Calculated properties

Crystal	Symmetry	Case	Method	Remark	Result	expt.
Cu1 Pd2 Sc3	P-3m1, trigonal	-	GGA-PBEsol	-	density of states within about 0.4 eV of the Fermi level 0.741 states/eV per atom; shear modulus (Hill average) 39.19 GPa; Young's modulus (Hill average) 105.6 GPa; elastic constant C11 173.6 GPa; elastic constant C12 90.01 GPa; elastic constant C13 82.73 GPa	-
Al1 Mn5 Pt6	C2/m, monoclinic	-	HSE	not the ground state	density of states within about 0.4 eV of the Fermi level 0.332 states/eV per atom; spin polarisation near the Fermi level -20.08 %; largest spin moment on one atom 4.272 μB	-
Pt2NiZn	Pmmm	spins ferromagnetic	GGA-PBEsol	-	density of states within about 0.4 eV of the Fermi level 1.020 states/eV per atom; spin polarisation near the Fermi level -39.88 %; largest spin moment on one atom 0.652 μB	-
Co6 Hf4 In1 Mg3	Pm, monoclinic	-	HSE	doubtful: the average over energy may be far from the value at the Fermi level itself, and can even change the other way	density of states within about 0.4 eV of the Fermi level 0.585 states/eV per atom	-
Hf1 Mo1 Te10 Ti3	P3m1, trigonal	-	MS-B86bl	-	density of states within about 0.4 eV of the Fermi level 0.500 states/eV per atom	-
Cu1 In4 O7	C2/m, monoclinic	at 4 GPa	GGA-PBEsol	-	density of states within about 0.4 eV of the Fermi level 0.081 states/eV per atom	-
Fe5Ru4Si3	Imm2	-	GGA-PBEsol	-	density of states within about 0.4 eV of the Fermi level 0.744 states/eV per atom; spin polarisation near the Fermi level 23.91 %; largest spin moment on one atom 2.735 μB	-
PbZr5C3Ge3	P3m1	-	DFT-LDA	-	density of states within about 0.4 eV of the Fermi level 0.571 states/eV per atom	-
Bi2 La4 Sb2 Y1 Zr3	C2, monoclinic	-	HSE12s	-	density of states within about 0.4 eV of the Fermi level 1.101 states/eV per atom	-
Hf2ZrScNb4	Cmm2	Cmm2 order with 0% unlike pairs	r²SCAN	-	density of states within about 0.4 eV of the Fermi level 1.389 states/eV per atom	-
LaMnO3	Pnma	-	r²SCAN	-	density of states within about 0.4 eV of the Fermi level 0.112 states/eV per atom; spin polarisation near the Fermi level 99.91 %; largest spin moment on one atom 3.763 μB	ordered moment = 3.7 μB (orthorhombic, for Mn, 4.2 K)
Cu2 Sn1 Te3	P2$_1$/m, monoclinic	-	HSE06+D3(BJ)	-	density of states within about 0.4 eV of the Fermi level 0.339 states/eV per atom	-
O8 Sr6 Ta1	Fm-3m, cubic	-	GGA-PBEsol	-	density of states within about 0.4 eV of the Fermi level 0.310 states/eV per atom; shear modulus (Hill average) 56.95 GPa; Young's modulus (Hill average) 140.0 GPa; elastic constant C11 166.2 GPa; elastic constant C12 46.02 GPa; elastic constant C44 54.95 GPa	-
S1 Se7 Sn3 Ti1	Pm, monoclinic	-	r²SCAN+D3(BJ)	-	density of states within about 0.4 eV of the Fermi level 0.279 states/eV per atom	-
N2 W1 Zr1	P-6, hexagonal	-	r²SCAN	-	density of states within about 0.4 eV of the Fermi level 0.160 states/eV per atom	-
Nb2MoReS8	P3m1	-	r²SCAN	-	density of states within about 0.4 eV of the Fermi level 0.358 states/eV per atom; spin polarisation near the Fermi level -12.14 %; largest spin moment on one atom 0.508 μB	-
C8 Si5 V3	P3m1, trigonal	on the lattice of Nb3Si5C8	r²SCAN	-	density of states within about 0.4 eV of the Fermi level 0.306 states/eV per atom; spin polarisation near the Fermi level 82.32 %; largest spin moment on one atom 1.113 μB	-
Pt2 Sn2 Ta1 Te10	C2/m, monoclinic	-	SCAN+rVV10	-	density of states within about 0.4 eV of the Fermi level 0.461 states/eV per atom	-
Ag8 In5 Ni1	Amm2, orthorhombic	-	DFT-LDA	-	density of states within about 0.4 eV of the Fermi level 0.345 states/eV per atom	-
Co1 Ir2 Ni3 Pd2 Si4	Fmm2, orthorhombic	+1.5% shear strain between [010] and [100]	r²SCAN	-	density of states within about 0.4 eV of the Fermi level 0.486 states/eV per atom; energy relative to the unstrained cell 0.942 meV/atom; shear stress 1.637 GPa	-
Al4 Cu2 Ni1 Pt1	Fmm2, orthorhombic	-	HSE	-	density of states within about 0.4 eV of the Fermi level 0.191 states/eV per atom	-
Al1 Ni12 Sb3	P4/mmm, tetragonal	on the lattice of Ni12AlAs3	GGA-PBEsol	-	density of states within about 0.4 eV of the Fermi level 0.587 states/eV per atom; shear modulus (Hill average) 119.5 GPa; Young's modulus (Hill average) 316.0 GPa; elastic constant C11 422.4 GPa; elastic constant C12 236.4 GPa; elastic constant C13 235.9 GPa	-
Cr2 La3 N6	I4/mmm, tetragonal	spins alternating (100) planes	AM05	-	density of states within about 0.4 eV of the Fermi level 0.530 states/eV per atom	-
C2 Ge5 Si6 Sn1	R3m, rhombohedral	-	TM	-	density of states within about 0.4 eV of the Fermi level 0.079 states/eV per atom	-
Ag9 Ni1 Ta2	I4/mmm, tetragonal	I4/mmm order with 56% unlike pairs	GGA-PBEsol	-	density of states within about 0.4 eV of the Fermi level 0.578 states/eV per atom; energy relative to the P4/mmm order -169.9 meV/atom	-
Au1 Cu1 Li8	I4$_1$/a, tetragonal	+0.5% biaxial strain in the (001) plane	r²SCAN	-	density of states within about 0.4 eV of the Fermi level 0.344 states/eV per atom	-
C3 Ge4 Si6 Zr1	Imm2, orthorhombic	-	DFT-LDA	-	density of states within about 0.4 eV of the Fermi level 0.286 states/eV per atom	-
Co3 Cu5 Pt4	P3m1, trigonal	-0.75% uniaxial strain along [11-20]	GGA-PBEsol	-	density of states within about 0.4 eV of the Fermi level 0.747 states/eV per atom; spin polarisation near the Fermi level -32.97 %; largest spin moment on one atom 1.834 μB; energy relative to the unstrained cell 0.662 meV/atom; uniaxial stress, positive in tension -2.300 GPa	-
Ag14 Co1 Rh1	Cmmm, orthorhombic	-	HSE	-	density of states within about 0.4 eV of the Fermi level 0.274 states/eV per atom; spin polarisation near the Fermi level -1.50 %; largest spin moment on one atom 2.043 μB	-
As1 P3 Sc8 Te4	R-3m, rhombohedral	on the lattice of Sc8AsP3Se4	vdW-DF-cx	-	density of states within about 0.4 eV of the Fermi level 0.392 states/eV per atom	-
Cu4 Pd1	P4$_2$/m, tetragonal	-	r²SCAN	-	density of states within about 0.4 eV of the Fermi level 0.299 states/eV per atom	-
ordered Ag$_2$In$_{0.5}$Ga$_{0.5}$	Cmcm, orthorhombic	-0.5% biaxial strain in the (100) plane	r²SCAN	-	density of states within about 0.4 eV of the Fermi level 0.224 states/eV per atom; energy relative to the unstrained cell 0.409 meV/atom; mean in-plane stress, positive in tension -0.851 GPa	-